With r2SCAN+rVV10, against HSE06's band edges, we obtain for the H interstitial (H_i) in Ag2MgSiTe4 [I-42m] a deepest defect level measured from the nearest band edge of 0.54 eV, a defect donor level below the conduction band edge of 0.88 eV, an E$_A$ − E$_V$ of 0.54 eV and a defect formation energy of interstitial hydrogen in the +1 charge state for E$_F$ at the top of the valence band of 1.15 eV.